Compound  Space group  Case  Theory  Remark  Result
TiN  Fm-3m  Mn migration by the interstitial mechanism  PBEsol on r2SCAN geometries  not checked against measurements  migration barrier in all three dimensions 0.72 eV; highest saddle-point energy along the Mn diffusion path relative to bulk Mn 7.41 eV
polar orthorhombic hafnium oxide  Pca2$_1$  interstitial tantalum ($\mathrm{Ta_{i}}$) diffusion, path: the lowest for long-range travel along one line, charge +2  GGA-PBEsol  depends on the cell's size; not checked against measurements  migration energy barrier 2.36 eV
titanium disilicide (TiSi$_2$)  Cmcm  silicon interstitial  GGA-PBEsol  the same calculation in r2SCAN missed its lab check on diffusion in compounds  energy barrier for migration in the a direction, E$_m$ 0.86 eV; Q$_a$ (E$_f$ + E$_m$), stoichiometric crystal at 300 °C 5.23 eV; migration barrier along b 1.43 eV; total diffusion barrier along the b axis including defect formation, at stoichiometry and 300 °C 5.80 eV; migration energy E$_m$ (∥ c) 0.93 eV; Q∥c (formation plus migration), stoichiometric crystal at 300 °C 5.29 eV
hexagonal lanthanum oxide  P$\bar{3}$m1  interstitial zirconium ($\mathrm{Zr_{i}}$) diffusion, path: the lowest for long-range travel within one plane, charge +4  GGA-PBEsol  not checked against measurements  migration energy barrier 1.23 eV; volume of migration, defined as +∂E$_m$/∂p 6.3 Å^3; rate of change of the diffusion barrier with equibiaxial tensile strain in the (001) plane -31 meV/%; minimum strain derivative of the migration barrier over orientations, uniaxial stress along [100] (tensile strain positive) -45 meV/%; upper limit over orientations of the slope of hopping barrier versus tensile strain, uniaxial loading along [100] 18 meV/%